Q: What does DFT-LDA give for a neutral F vacancy (VF) in Cs₂HgF₆ [Fm3̄m] (vs. pure elements, 36 atoms/cell) (remark: doubtful: it includes the strain energy of another functional's geometry)?
A: The formation energy is 0.9 eV.

Q: What does MS0 give for a neutral Al-on-Mg antisite defect (AlMg) (next to 2 Cu and 10 Mg) in Mg₁₄CuAl [P6̄m2] (vs. pure elements, 48 atoms/cell) (remark: doubtful: it includes the strain energy of another functional's geometry)?
A: The formation energy is 0.0 eV.

Q: What does GGA-PBEsol give for a neutral Se vacancy (VSe) (next to 1 Ga and 3 Mn) in CuMn₄GaSe₈ [I4̄m2] (vs. pure elements, 28 atoms/cell)?
A: The formation energy is 2.0 eV.

Task: estimate the r²SCAN result for a neutral Se vacancy (VSe) (site 3 of 3) in ordered ZnS₀.₂₅Se₀.₇₅ [P3m1] (vs. pure elements, 32 atoms/cell).
Answer: formation energy 3.9 eV

Task: estimate the HSE result for a neutral Y vacancy (VY) (next to 2 P, 1 Si and 3 Te) in Y₄SiPTe₂ [P2/m] (vs. pure elements, 32 atoms/cell) (remark: doubtful: it includes the strain energy of another functional's geometry).
Answer: formation energy 3.6 eV

Q: What does HSE give for a neutral O vacancy (VO) (next to 1 W) in Sr₂WAgO₆ [C2/m] (vs. pure elements, 30 atoms/cell) (remark: doubtful: it includes the strain energy of another functional's geometry)?
A: The formation energy is -0.1 eV.

Task: estimate the PET-OMAD-S (machine-learned potential) result for a neutral Mg vacancy in CaMg2Au2 [P4/mmm] (30-atom cell, from the pure elements).
Answer: formation energy 0.8 eV

Task: estimate the PET-MAD-S 1.6 (machine-learned potential) result for a neutral Sn vacancy in La2SnGe2 [P4/mbm] (30-atom cell, from the pure elements).
Answer: formation energy 1.0 eV

Q: What does GGA-PBEsol give for a neutral Ta vacancy (VTa) in TaCo₂Al₅ [I4/mmm] (vs. pure elements, 40 atoms/cell)?
A: The formation energy is 1.4 eV.

Task: estimate the r2SCAN+rVV10+SOC result for a neutral Ga-on-Zn antisite in ZnGa2S2Te2 [P1] (35-atom cell, from the pure elements) (remark: doubtful: it includes the strain energy of another functional's geometry).
Answer: formation energy 1.4 eV

Q: What does rMS-RPBEl give for a neutral Mg vacancy (VMg) (10-fold site) in Mg₆AuBi₂ [P6̄2m] (vs. pure elements, 27 atoms/cell) (remark: doubtful: it includes the strain energy of another functional's geometry)?
A: The formation energy is 1.3 eV.

Q: What does GGA-PBEsol give for a neutral Os interstitial in Sr2OsH6 [Fm-3m] (72-atom cell, from the pure elements) (remark: doubtful)?
A: The formation energy is 4.1 eV.